{"formula": "BaCd2O3", "sg": "Pmmn", "case": "(100) surface", "xc": "r2SCAN", "surface formation energy [J/m2]": 0.71}
{"formula": "Ti3Se3S", "sg": "P63/m", "case": "(12-31) surface", "xc": "r2SCAN", "surface formation energy [J/m2]": 0.77}
{"formula": "Ta4VSi3", "sg": "I4/mcm", "case": "(111)-oriented surface", "xc": "r2SCAN", "surface formation energy [J/m2]": 2.61}
{"formula": "double perovskite Ca3WO6", "case": "(111)-oriented surface", "xc": "r2SCAN", "surface formation energy [J/m2]": 1.20}
{"formula": "Gd2AgIn3", "sg": "Pmm2", "case": "(111)-oriented surface", "xc": "r2SCAN", "surface formation energy [J/m2]": 0.90}
{"formula": "SmLuO3", "sg": "Pnma", "case": "(001) surface", "xc": "r2SCAN", "surface formation energy [J/m2]": 1.36}
{"formula": "Ag2BeSnTe4", "sg": "I-4", "case": "(114)-oriented surface", "xc": "r2SCAN+rVV10", "remark": "perhaps lowered by a distortion", "surface formation energy [J/m2]": 0.48}
{"formula": "InSn2Sb", "sg": "I-42d", "case": "(116)-oriented surface", "xc": "r2SCAN+rVV10", "surface formation energy [J/m2]": 0.58}
{"formula": "PdCu3Au4", "sg": "P4/mmm", "case": "(102)-oriented surface", "xc": "r2SCAN", "surface formation energy [J/m2]": 1.31}
{"formula": "Y8BiSc7O24", "sg": "P-1", "case": "(20-3)-oriented surface", "xc": "r2SCAN", "surface formation energy [J/m2]": 1.24}
{"formula": "La6Ir3Zn", "sg": "P2_1/m", "case": "(10-1)-oriented surface", "xc": "r2SCAN", "surface formation energy [J/m2]": 0.67}
{"formula": "NaPb4Se5", "sg": "Immm", "case": "(103)-oriented surface", "xc": "r2SCAN+rVV10", "surface formation energy [J/m2]": 0.42}